Simulation summary

AlFeSr2O6 (P4/mmm, no. 123) | r2SCAN+U | average QTAIM charge of Sr: 1.62 e | average QTAIM charge of Fe: 1.98 e | average QTAIM charge of Al: 2.59 e | average QTAIM charge of O: -1.30 e